Within HSE06 with spin-orbit coupling where it matters, over all directions, orthorhombic perovskite O3PbSr is found to have a mean electron effective mass of 0.45 m_e. Within r2SCAN+rVV10, tetragonal zircon BiO4V (I4_1/amd, tetragonal) is found to have a mean electron effective mass of 1.39 m_e. Within HSE06 with spin-orbit coupling where it matters, over all directions, Ga2GeO5 (Pnnm) is found to have a mean electron effective mass of 0.33 m_e. Within r2SCAN, without spin-orbit coupling, over all directions, BCu2InS4 (I-4, tetragonal) is found to have a mean electron effective mass of 0.25 m_e. Within HSE06 with spin-orbit coupling where it matters, over all directions, perovskite GaO3Pr (remark: without spin-orbit coupling) is found to have a mean electron effective mass of 0.44 m_e. Within HSE06 with spin-orbit coupling where it matters, over all directions, Ca5N6Si2 (C2/m, monoclinic) is found to have a mean electron effective mass of 0.89 m_e. Within HSE06 with spin-orbit coupling where it matters, over all directions, B2C2Ca (I4/mcm, tetragonal) is found to have a mean electron effective mass of 0.57 m_e. Within r2SCAN, without spin-orbit coupling, over all directions, O8SnTi3 (Immm, orthorhombic) is found to have a mean electron effective mass of 1.06 m_e.